## Ba2HfO4 [I4/mmm]
r2SCAN meta-GGA results
calculated minimum direct energy gap: 4.04 eV

## Al4C2SeS [Pc]
r2SCAN meta-GGA results
mean atomic volume: 16 A^3/atom

## Ni3Sb2Te2 [Cm]
DFT (PBEsol) results
net magnetic moment μ: 0.0 μ_B/atom

## double perovskite Ba2MnMoO6 [Fm-3m]
r2SCAN+U results
enthalpy of formation: -2.7 eV atom⁻¹